{"compound": "TiCo5Si2", "space_group": "P4/mmm, No. 123", "method": "r2SCAN meta-GGA", "E_form [eV atom⁻¹]": -0.44}
{"compound": "SmAgGe", "space_group": "P-62m, No. 189", "method": "GGA-PBE", "E_form [eV atom⁻¹]": -0.66}
{"compound": "ThVH4", "space_group": "I4_1/amd, No. 141", "method": "r2SCAN meta-GGA", "E_form [eV atom⁻¹]": -0.28}
{"compound": "K2Po", "space_group": "Fm-3m, No. 225", "method": "r2SCAN+rVV10", "E_form [eV atom⁻¹]": -1.06}
{"compound": "Ba3Pb2Al2O10", "space_group": "P-3m1, No. 164", "method": "r2SCAN meta-GGA", "E_form [eV atom⁻¹]": -2.37}
{"compound": "CsCuSe3", "space_group": "P-1", "method": "r2SCAN meta-GGA", "E_form [eV atom⁻¹]": -0.54}
{"compound": "LiAu2As", "space_group": "C2, No. 5", "method": "r2SCAN meta-GGA", "E_form [eV atom⁻¹]": -0.34}
{"compound": "Na2La2Sb2O", "space_group": "I4/mmm", "method": "r2SCAN+rVV10", "E_form [eV atom⁻¹]": -1.63}
{"compound": "Na5Nb2Se8I5", "space_group": "P1", "method": "r2SCAN+rVV10", "E_form [eV atom⁻¹]": -0.97}
{"compound": "Ca2Fe3O7", "space_group": "R3m, No. 160", "method": "r2SCAN+U", "E_form [eV atom⁻¹]": -2.12}
{"compound": "Re2Be4C3", "space_group": "P6_3/mmc, No. 194", "method": "r2SCAN meta-GGA", "E_form [eV atom⁻¹]": -0.01}
{"compound": "BiGeTe3", "space_group": "R-3, No. 148", "method": "DFT-LDA", "E_form [eV atom⁻¹]": -0.12}
{"compound": "ZrCrGe", "space_group": "Pnma, No. 62", "method": "GGA-PBE", "E_form [eV atom⁻¹]": -0.49}
{"compound": "La3Mn4Al4", "space_group": "I4/mmm, No. 139", "method": "r2SCAN meta-GGA", "E_form [eV atom⁻¹]": -0.28}
{"compound": "K5YO4", "space_group": "I-42m, No. 121", "method": "r2SCAN meta-GGA", "E_form [eV atom⁻¹]": -1.68}
{"compound": "ZnInNTe", "space_group": "Pna21", "method": "r2SCAN meta-GGA", "E_form [eV atom⁻¹]": -0.24}
{"compound": "KC5F3", "space_group": "P-3, No. 147", "method": "r2SCAN+rVV10", "E_form [eV atom⁻¹]": -1.03}
{"compound": "NaRh4As3", "space_group": "P4/mmm, No. 123", "system": "no spin", "method": "r2SCAN meta-GGA", "E_form [eV atom⁻¹]": -0.58}
{"compound": "TlInS2-III", "space_group": "P63/mmc", "method": "HSEsol", "E_form [eV atom⁻¹]": -0.62}
{"compound": "Tm2Ag5In", "space_group": "R-3m", "system": "no spin", "method": "GGA-PBE", "E_form [eV atom⁻¹]": -0.29}
{"compound": "KCu5S4", "space_group": "P-4m2", "method": "GGA-PBEsol", "E_form [eV atom⁻¹]": -0.40}
{"compound": "beta-MgCl2", "space_group": "P-3m1, No. 164", "method": "r2SCAN+rVV10", "E_form [eV atom⁻¹]": -2.23, "observed": "MgCl2 (R-3m): formation enthalpy -641.32 kJ/mol (298.15 K)"}
{"compound": "Cs2PdTeO5", "space_group": "Pm, No. 6", "method": "GGA-PBE", "E_form [eV atom⁻¹]": -1.19}
{"compound": "LiBa2Pt3", "space_group": "R-3m", "method": "rev-vdW-DF2", "E_form [eV atom⁻¹]": -0.73}